Simulation summary

compound; symmetry; method; DOS near EF (about ±0.2 eV) [states/eV per atom]
Cu₂HfSc; No. 123; PBE; 1.145